Q: What does HISS give for a substitutional nitrogen impurity (N_O) in an amorphous oxide of Ga and Zn in the atomic ratio 1:2 (at an O site with original bond lengths of 1.86 and 1.87 Å (Ga–O) and 2.00 Å (Zn–O), E$_F$ at the CBM, relative to ½N$_2$ and ½O$_2$) (remark: a learned potential made the glass; not checked against measurements, and a related check on crystals missed; a single hole may be bound too weakly; one site in one model)?
A: The formation energy in charge state 0 is 4.59 eV.

Q: What does HSE06 give for O_i point defect near the interface of a-Al$_2$O$_3$ on a-InGaZn$_4$O$_7$ (0.6 Å into the amorphous InGaZn4O7 from interface 2, bonded to 1 In + 1 O + 1 Zn at charge 0, bonded to 1 Al + 2 In + 1 Zn at charge -2, Fermi level at the VBM of amorphous InGaZn4O7, against O2 molecules) (remark: one site in one model; not checked against measurements)?
A: The defect formation energy in charge state 0 is 0.67 eV.

Q: What does rev-vdW-DF2 give for Ni(CH2CCH2)Cp adsorbed on Si-terminated NiSi2(111) (remark: this method missed its lab check)?
A: The formation energy relative to Ni(s), CH$_4$(g) and H$_2$(g) is 7.92 eV.

Task: estimate the HSE06 result for substitutional N at the O site in amorphous InGaZnO$_4$ (averaged over 4 sites with the defect anion coordinated by 3 In and 1 Zn, E$_F$ at the CBM, referenced to ½N$_2$ and ½O$_2$) (remark: a learned potential made the glass; not checked against measurements, and a related check on crystals missed).
Answer: formation energy in charge state -1 3.77 eV

Q: What does r2SCAN give for a single N-for-O substitution in an amorphous oxide with cation composition In:Ga:Zn = 5:1:3 (O site, original bond lengths 1.99 Å (Zn), 2.05 Å (In), 2.09 Å (In), Fermi energy at the CBM, relative to ½N$_2$ and ½O$_2$) (remark: a learned potential made the glass; not checked against measurements, and a related check on crystals missed; one site in one model)?
A: The formation energy in charge state +1 is 5.49 eV.

Task: estimate the optB88-vdW//rev-vdW-DF2 result for HCO adsorbed on the Ni/Si-terminated NiSi(111) surface (remark: the same calculation in rev-vdW-DF2 missed its lab check).
Answer: ΔE$_f$ (vs. CH$_4$(g), H$_2$O(g), H$_2$(g)) 0.55 eV

Task: estimate the RPBE//rev-vdW-DF2 result for C2 adsorbed on Si-terminated C54-TiSi2(111) (remark: the same calculation in rev-vdW-DF2 missed its lab check).
Answer: ΔE$_{form}$ (ref. CH$_4$(g) and H$_2$(g)) 4.28 eV

Task: estimate the optB88-vdW//rev-vdW-DF2 result for CF$_3$C(O)$_2$CHC(CF$_3$)O on the (0001) surface of ruthenium (remark: the same calculation in rev-vdW-DF2 missed its lab check).
Answer: formation energy relative to H$_2$O(g), CH$_4$(g), HF(g) and H$_2$(g) 7.87 eV

Q: What does rev-vdW-DF2 give for CH3CHCH adsorbed on Co(0001) (remark: this method missed its lab check)?
A: The ΔE$_{form}$ (ref. CH$_4$(g) and H$_2$(g)) is 2.21 eV.

Q: What does r²SCAN+rVV10//rev-vdW-DF2 give for atomic Ni adsorbed on Al/Ni-terminated NiAl(110) precovered with 2.4 Ni(Cp) per nm² (periodic surface cell of 1.64 square nanometres) (remark: the same calculation in rev-vdW-DF2 missed its lab check on clean surfaces)?
A: The E$_f$ vs. bulk Ni is 0.67 eV.

Task: estimate the rev-vdW-DF2 result for SiClI adsorbed at the Ru/Si-terminated (110) face of CsCl-type RuSi (remark: this method missed its lab check).
Answer: formation energy relative to HCl(g), SiH$_4$(g), HI(g) and H$_2$(g) -2.76 eV

Task: estimate the r2SCAN result for an interstitial H atom near the interface of a Si$_4$O$_5$N$_2$ layer on Si(001) (8.2 Å into the Si from interface 2, bonded to 2 Si at charge +1, bonded to 1 Si at charge -1, Fermi level at the VBM of Si, against H2 molecules) (remark: one site in one model; not checked against measurements).
Answer: defect formation energy in charge state +1 1.00 eV, defect formation energy in charge state 0 1.59 eV and defect formation energy in charge state -1 2.19 eV

Q: What does optB88-vdW//rev-vdW-DF2 give for a CHCHCHCC adsorbate on Al-terminated RuAl(100) bearing 5.6 Cl atoms nm⁻² (periodic surface cell of 1.07 square nanometres) (remark: the same calculation in rev-vdW-DF2 missed its lab check on clean surfaces; the surface itself rearranges; the search may have missed a lower arrangement of the layer)?
A: The ΔE$_{form}$ (ref. CH$_4$(g) and H$_2$(g)) is 6.77 eV and the coverage-induced change in adsorption energy from the clean surface (positive if weaker) is 0.09 eV.

Task: estimate the RPBE//rev-vdW-DF2 result for Si2 adsorbed on Si-terminated Mo3Si(110) (remark: the same calculation in rev-vdW-DF2 missed its lab check).
Answer: ΔE$_{form}$ (ref. SiH$_4$(g) and H$_2$(g)) -0.64 eV

Task: estimate the HSE06 result for F interstitial in amorphous In-Ga-O (In:Ga = 2:1) (site occupied as fluoride at defect charge -1, F bound 1.87 Å from Ga and 2.24 Å from In, electron chemical potential at the CBM, ½F$_2$ reference state) (remark: a learned potential made the glass; not checked against measurements; one site in one model).
Answer: formation energy in charge state -1 -2.81 eV

Task: estimate the optB88-vdW//rev-vdW-DF2 result for Cl-precovered Rh(111) (6.0 Cl per nm²) with adsorbed SiH$_3$ (periodic surface cell of 1.01 square nanometres) (remark: the same calculation in rev-vdW-DF2 missed its lab check on clean surfaces; a bond is so stretched that an adsorbate may be little more than its pieces; an adsorbed state may be short-lived).
Answer: ΔE$_{form}$ (ref. SiH$_4$(g) and H$_2$(g)) -1.58 eV

Task: estimate the r²SCAN+rVV10//rev-vdW-DF2 result for Ir(CH2CHCH)(CO)3 adsorbed on Ir(211) (remark: the same calculation in rev-vdW-DF2 missed its lab check; some starts fell apart, so it may be short-lived).
Answer: ΔE$_f$ [Ir(s), CH$_4$(g), H$_2$O(g), H$_2$(g) reference] 6.05 eV

Q: What does optB88-vdW//rev-vdW-DF2 give for the cyclic adsorbate cyclo[C(CC)CCH(O)CHCHCH] on a Mo(111) slab (remark: the same calculation in rev-vdW-DF2 missed its lab check)?
A: The ΔE$_f$ (vs. CH$_4$(g), H$_2$O(g), H$_2$(g)) is 6.83 eV.

Task: estimate the HSE06 (relaxed in HSE06) result for O_i defect in amorphous In-Ga-Zn oxide, cation ratio In:Ga:Zn = 1:4:1 (at a site where it rests at charge 0 as a peroxide ion, with O bonded to Ga at 1.90 Å, Zn at 2.00 Å, and O bonded to Ga at 2.00 Å, Ga at 2.18 Å, Fermi level at the conduction band minimum, against ½O2) (remark: a learned potential made the glass; not checked against measurements, and a related check on crystals missed; one site in one model).
Answer: formation energy in charge state 0 1.33 eV, formation energy in charge state -1 -0.48 eV and formation energy in charge state -2 -2.19 eV

Task: estimate the rev-vdW-DF2 result for AlHI adsorbed on the Al/Sc-terminated Al$_3$Sc(111) surface (remark: this method missed its lab check).
Answer: formation energy relative to Al(s) and HI(g) -1.92 eV

Task: estimate the optB88-vdW//rev-vdW-DF2 result for CH2C(C)CH adsorbed on N-terminated ε-TaN(10-11) (remark: the same calculation in rev-vdW-DF2 missed its lab check).
Answer: ΔE$_{form}$ (ref. CH$_4$(g) and H$_2$(g)) 3.97 eV

Task: estimate the RPBE//rev-vdW-DF2 result for adsorbed CH$_2$C(CH$_2$)NCCHN on the Ni-terminated (100) surface of δ-Ni$_2$Si (axis convention b < a < c) (remark: the same calculation in rev-vdW-DF2 missed its lab check).
Answer: ΔE$_f$ (vs. CH$_4$(g), NH$_3$(g), H$_2$(g)) 8.68 eV

Q: What does optB88-vdW//rev-vdW-DF2 give for CHOH adsorbed on the Si/Ti-terminated Ti$_5$Si$_3$(0001) surface (remark: the same calculation in rev-vdW-DF2 missed its lab check; the program warned about an electronic state)?
A: The ΔE$_f$ (vs. CH$_4$(g), H$_2$O(g), H$_2$(g)) is 0.33 eV.

Q: What does r²SCAN+rVV10//rev-vdW-DF2 give for CH$_3$CH$_2$CC adsorbed on the Co/Si-terminated CoSi$_2$(110) surface (remark: the same calculation in rev-vdW-DF2 missed its lab check)?
A: The ΔE$_{form}$ (ref. CH$_4$(g) and H$_2$(g)) is 4.36 eV.